Hg2Cd2S3Se (space group P3m1); Stillinger-Weber (force field); elastic constant C44: 26.91 GPa; Poisson's ratio (Hill average): 0.294; longitudinal speed of sound in a polycrystal: 3.974 km/s; transverse speed of sound in a polycrystal: 2.147 km/s; elastic Debye temperature: 241.8 K
Ta3NbC4 (space group Pmmm); DFT (r2SCAN); energy of formation: -0.7 eV/atom
SnGeSi6 (space group R3m); MACE-MPA-0 (machine-learned potential); energy of formation: 0.1 eV/atom
ZrGeO4 (space group I-4m2); DFT (PBEsol); mean electron mass: 0.61 m_e
HfZrTi2Se8 (space group Pmm2); DFT (PBEsol); density: 5.570 g/cm³; mean distance to the nearest neighbour: 2.527 Å; lattice constant a: 3.614 Å; lattice constant b: 5.200 Å; lattice constant c: 15.82 Å; mean distance from the Se site to its 2 nearest neighbours: 2.554 Å
In2GaAlSb4 (space group Pm); PET-OMAD-S (machine-learned potential); shear modulus (Hill average): 21.04 GPa; Young's modulus (Hill average): 54.64 GPa; Poisson's ratio (Hill average): 0.298; Vickers hardness (empirical estimate): 3.177 GPa; longitudinal speed of sound in a polycrystal: 3.701 km/s; transverse speed of sound in a polycrystal: 1.984 km/s
B2O3 (space group R-3c), +3% biaxial strain in the (0001) plane, other dimensions held; DFT (r2SCAN) (remark: doubtful); hole mass (harmonic mean over directions): 2.021 m_e
IrCoAl2 (space group Fm-3m), under uniaxial strain of +2% in the [111] direction, other dimensions fixed; DFT (PBEsol); mean distance to the nearest neighbour: 2.536 Å; shortest distance from Al to its first shell of neighbours: 2.535 Å; longest distance from Al to its first shell of neighbours: 2.593 Å